r²SCAN run on Zr2NiPt (P2_1/m) finished: N(EF) including spin-orbit coupling = 0.44 per eV per atom, cohesive energy including spin-orbit coupling = 6.05 eV/atom
r²SCAN run on La2PdPtZn (P2_1/m) finished: plasma frequency = 3.16 eV, root-mean-square Fermi velocity = 3.86 ×10⁵ m/s, product of resistivity and mean free path = 20.6 ×10⁻¹⁶ Ω m², minimum plasma frequency = 2.45 eV, maximum plasma frequency = 3.75 eV, figure of merit ρλ along the optimal transport axis = 15.1 ×10⁻¹⁶ Ω m²